DFT results

Y4InAlO (space group Cmcm) by r²SCAN => optical reflectivity R at 450 nm 45 %, optical reflectivity R at 550 nm 44 %, optical reflectivity R at 633 nm 53 %, optical reflectivity R at 650 nm 53 %
ZrRuAs (space group #62) by r²SCAN => volume-normalised absorption cross-section of a small spherical particle in water over 400–700 nm 11 μm²/μm³, volume-normalised absorption cross-section of a small spherical particle in water over 700–1350 nm 3.3 μm²/μm³
K$_{3}$Sb$_{7}$O$_{9}$S$_{3}$ (space group #173) by r²SCAN => elastic stiffness C11 39.7 GPa, elastic stiffness C12 24.4 GPa, elastic stiffness C13 16.4 GPa, elastic stiffness C33 74.6 GPa, elastic stiffness C44 17.3 GPa
V$_{2}$CoIr$_{9}$ (space group #123) by r²SCAN => nearest-neighbour bond length d(V–Ir) 2.64 Å, closest Ir–Ir contact distance 2.68 Å, nearest-neighbour bond length d(Co–Ir) 2.69 Å
NiPd3Zn2 (space group Cmmm) by r²SCAN => calculated electronic band gap 0.00 eV
Pd$_{6}$Cu$_{2}$Al (space group #69) by r²SCAN => calculated electronic band gap 0.00 eV
SrPd$_{2}$GaAl (space group #129) by r²SCAN => real part ε$_{1}$ of the complex permittivity for 633 nm light -13, imaginary dielectric function ε$_{2}$(633 nm) 9.8
Ni$_{3}$Ga$_{7}$ (space group #229) by r²SCAN => lightness in the CIE L*a*b* color space 82, colour parameter a* -2, b* -1, CIELAB chroma C* 2
GdVO4 (space group I41/amd) by HSE => calculated E$_{g}$ (direct) 4.52 eV
Gd$_{2}$Fe$_{2}$I (space group #194) by r²SCAN => unscreened Drude plasma energy 2.52 eV, unscreened plasma energy (minimum over polarisation directions) 1.01 eV, energy of the lowest plasmon mode 14.37 eV, solar absorptance at zero transmittance 60 %, daylight transmittance of a 10 nm film 34 %, bandwidth of hyperbolic dispersion 0.18 eV
C$_{14}$H$_{8}$N$_{2}$ (space group #14) by r2SCAN+rVV10 => average Bader volume per C atom 10.5 Å³, average Bader volume per H atom 6.3 Å³, average Bader volume per N atom 22.1 Å³
C$_{10}$H$_{22}$Cl$_{6}$Ga$_{2}$Se$_{2}$ (space group #2) by r2SCAN+rVV10 => B/G 2.13, P-wave velocity V$_{P}$ 2.93 km s⁻¹, speed of sound (transverse waves) 1.58 km s⁻¹, Debye velocity 1.76 km s⁻¹, Debye temperature T$_{D}$ 228 K, κ$_{ph}$,min 0.64 W m⁻¹ K⁻¹
K$_{2}$CaCu$_{6}$O$_{2}$(AsO$_{4}$)$_{4}$ (space group #5) by r²SCAN => calculated electronic band gap 1.08 eV
GaCr$_{3}$Se$_{6}$ (space group #156) by r²SCAN => formation energy from the elements -0.80 eV atom⁻¹
WPd$_{6}$Ga (space group #123) by r²SCAN => average interband ε₂ between 800 and 2500 nm 41
La$_{3}$Ni$_{8}$Cu (space group #160) by r²SCAN => electronic DOS at the Fermi energy 0.53 per eV per atom